Simulation summary

We ran optB88-vdW on CdPbTe2 (P4/mmm) and found that its θ_D from the mean sound velocity is 177.5 K. We ran LC-ωPBE on Na2ScBiSe2S2 (P2/m) and found that its calculated direct band gap is 7.042 eV and its median photon energy of the optical transitions is 10.09 eV. We ran mBEEF on NbMo2SiC4 (P3m1) (P3m1 order with 30% unlike pairs) (remark: doubtful: it includes the strain energy of another functional's geometry) and found that its E_f is 0.30 eV/atom. We ran PBEsol on Mg4CdHgS6 (P2/m) (remark: doubtful) and found that its ε_s is 22.8. We ran SCAN on Y2Pt4ZnAl3 (P-4m2) and found that its D(E) averaged from about 0.2 eV below to about 0.2 eV above E_F is 0.445 states/eV per atom. We ran PBEsol on V4FeO4 (I4/m) and found that its total magnetic moment per atom is 0.17 Bohr magnetons per atom. When In5As3S3 (Pmm2) (+3.6% biaxial strain in the (010) plane) is calculated with PBE0, the calculated energy gap is 1.54 eV. We ran LDA on CFN (Imm2) (at 2 GPa) and found that its hole effective mass (harmonic mean over directions) is 2.333 mₑ. When Co2Ni3Pt3Al4 (Pm) (at 5 GPa) is calculated with r2SCAN, the a-axis length is 5.337 angstrom, the b lattice parameter is 2.761 angstrom, the c-axis lattice parameter is 10.48 angstrom, the density is 10.89 g/cc, the mean nearest-neighbour (NN) spacing is 2.472 angstrom and the shortest center-to-vertex distance in the Pt coordination polyhedron is 2.518 angstrom. When ordered Mg0.5Hg0.5Te (Amm2) is calculated with MS2, the E_f is -0.55 eV/atom. We ran EAM (force field) on TaCo6Ti5 (Cmmm) (at 20 GPa) (remark: doubtful: it relaxed to a cell whose proportions differ from the given one's by over 8%) and found that its mean atomic volume is 12.6 Å³/atom. We ran r2SCAN on GeSi2C2Sn (I-4m2) and found that its D(E) averaged from about 0.2 eV below to about 0.2 eV above E_F is 0.081 states/eV per atom. When Nb4Co3Ni3Cu2 (Pm) (+0.8% biaxial strain in the (001) plane) is calculated with r2SCAN, the longest Nb bond length in the first coordination shell is 2.995 angstrom and the relative change in the (001) interplanar spacing is -0.616 %. We ran optB88-vdW on C10H8Br2F2Sb2Pt (P-1) (-1% biaxial strain in the (100) plane) and found that its calculated direct band gap is 0.548 eV. We ran PET-OMAD-S (machine-learned potential) on ordered Cd0.25Hg0.75Te (I-42m) and found that its E_f is -0.19 eV/atom. When RhCo3 (P-6m2) (+0.5% uniaxial strain along [0001]) is calculated with CHGNet 0.3.0 (machine-learned potential), the mean atomic volume is 12.0 Å³/atom. We ran LDA on Ge4SeTe3 (Pm) (+0.8% uniaxial strain along [100]) (remark: doubtful: the gap is so narrow that the bands may be inverted) and found that its hole effective mass (harmonic mean over directions) is 0.135 mₑ. We ran r2SCAN on BaGaBO4 (Pnma) and found that its m_e* is 0.45 mₑ. We ran SevenNet-l3i5 (machine-learned potential) on A15 Ti3Pt and found that its bulk modulus B_0 is 159 GPa. When BaSnCuSe3 (P21/m) (-1% biaxial strain in the (010) plane) is calculated with MACE-MPA-0 (machine-learned potential), the E_strain is 1.030 meV/atom and the average in-plane stress (tensile positive) is -0.590 GPa. We ran r2SCAN+rVV10 on Hf2ReS3Se3 (Cm) and found that its mean atomic volume is 21.8 Å³/atom. We ran HSE06 on ScAgCr2O8 (I-4m2) (at 12 GPa) and found that its m_e* is 1.18 mₑ. We ran LDA (VWN) on Hf2SnS2Se4 (P3m1) and found that its calculated energy gap is 0.19 eV. We ran r2SCAN+rVV10 on ZrSPo (Pnma) and found that its mean atomic volume is 28.4 Å³/atom.